Crystal & Symmetry & Theory & Volume [Å³/atom] \\
\hline
HfTiTa8Mo2 & No. 2 & PBEsol & 17 \\